Calculated properties

At the PBEsol level, Cu<sub>2</sub>Ga<sub>4</sub>La<sub>3</sub> in C2/m, No. 12 shows an incompressibility of 69 GPa.

According to PBEsol, ScS2 in C2/m has an incompressibility of 85 GPa.